With MACE-MPA-0 (machine-learned potential), we obtain for CuFe2Co2Ni7 intermetallic (space group P-4m2) (remark: without LO-TO splitting) a maximum zone-center phonon frequency (no LO-TO splitting) of 259 cm^-1. Calculations on Ru2Rh (space group C2/c) (-2.4% uniaxial strain along [001]) with PET-OMat-S (machine-learned potential) yield a strain energy of 9.755 meV per atom and a uniaxial stress (+ tensile, − compressive) of -9.758 GPa. Calculations on w-BN (under uniaxial strain of -2.4% in the [11-20] direction) with PET-OMAD-S (machine-learned potential) yield a strain energy of 9.201 meV per atom and a uniaxial stress (+ tensile, − compressive) of -21.32 GPa. With rSCAN, we obtain for ScGa2Y3N6 (space group C2/m) (remark: doubtful: it includes the strain energy of another functional's geometry) a heat of formation of -1.3 eV atom⁻¹.